Task: estimate the r²SCAN result for Na2Pt2P2SO7 [Cm] (remark: doubtful).
Answer: harmonic mean of the directional hole effective masses 4.153 m_0